RbFe2Se3 (space group Cmcm) / r²SCAN+rVV10 / mean Bader effective charge QB of Rb 0.83 e / mean Bader effective charge QB of Fe 0.85 e / mean Bader effective charge QB of Se -0.85 e
Er(HSO4)3 (space group P21/c) / r²SCAN / mean Bader effective charge QB of Er 2.40 e / mean Bader effective charge QB of H 0.67 e / mean Bader effective charge QB of S 4.10 e / mean Bader effective charge QB of O -1.39 e
Cr2PSe6 (space group P-31m) / r²SCAN+rVV10 / mean Bader effective charge QB of Cr 1.21 e / mean Bader effective charge QB of P 0.55 e / mean Bader effective charge QB of Se -0.50 e
Ba3Pt2Sb3 (space group Cmcm) / r²SCAN+rVV10 / mean Bader effective charge QB of Ba 1.30 e / mean Bader effective charge QB of Pt -1.11 e / mean Bader effective charge QB of Sb -0.56 e
Mg5Pt10Si16 (space group F-43m) / r²SCAN / mean Bader effective charge QB of Mg 1.63 e / mean Bader effective charge QB of Pt -1.82 e / mean Bader effective charge QB of Si 0.63 e
VCr2Ge (space group P42/mmc) / r²SCAN / mean Bader effective charge QB of V 0.62 e / mean Bader effective charge QB of Cr 0.25 e / mean Bader effective charge QB of Ge -1.13 e
Mn3FeCr8O16 (space group Cm) / r²SCAN+U / mean Bader effective charge QB of Mn 1.50 e / mean Bader effective charge QB of Fe 1.44 e / mean Bader effective charge QB of Cr 1.85 e / mean Bader effective charge QB of O -1.30 e
Sr3LaNb3O12 (space group R3) / r²SCAN / mean Bader effective charge QB of Sr 1.64 e / mean Bader effective charge QB of La 2.19 e / mean Bader effective charge QB of Nb 2.81 e / mean Bader effective charge QB of O -1.30 e